| compound | symmetry | theory | remark | formation energy per atom [eV atom⁻¹] |
|---|---|---|---|---|
| Ru4NiCu3Al8 | Amm2 | PBEsol | - | -0.5 |
| lead tin sulfide Pb2SnS3 | Pmmn | AM05 | doubtful | -0.5 |